We ran DFT (r2SCAN) on Ba2Mg2SiAs4 (space group Ibam, no. 72) and found that its computed band gap is 1.22 eV. When Li2CuGaSb2 (space group P-4m2) is calculated with hybrid DFT (HSE06), the computed band gap is 0.00 eV. Experimentally, Ga2S3 (Cc) has a band gap of 3.2 eV. When Ga2S3 (space group R3m, no. 160) is calculated with hybrid DFT (HSE06), the computed band gap is 2.59 eV. When Sr3W2O9 (space group R-3c, no. 167) is calculated with hybrid DFT (HSE06), the computed band gap is 4.95 eV. We ran hybrid DFT (HSE06) on TiNF (space group I4_1md, no. 109) and found that its computed band gap is 3.04 eV. We ran hybrid DFT (HSE06) on Mg6COF6 (space group Fm-3m, no. 225) and found that its computed band gap is 2.70 eV. We ran r2SCAN+rVV10 on Na2ThSb2 (space group P-3m1, no. 164) and found that its computed band gap is 1.17 eV. We ran hybrid DFT (HSE06) on Rb2Cd3O4 (space group C2/c, no. 15) and found that its computed band gap is 2.06 eV. We ran r2SCAN+rVV10 on MgZnGe2As4 (space group I-4) and found that its computed band gap is 0.82 eV. We ran hybrid DFT (HSE06) on SiHI (space group P2_1/m, no. 11) and found that its computed band gap is 2.19 eV. We ran hybrid DFT (HSE06) on CsSn2I4Br (space group I4/mcm, no. 140) and found that its computed band gap is 2.52 eV. When Cu2BeGeS4 (space group I-42m, no. 121) is calculated with DFT (r2SCAN), the computed band gap is 0.69 eV.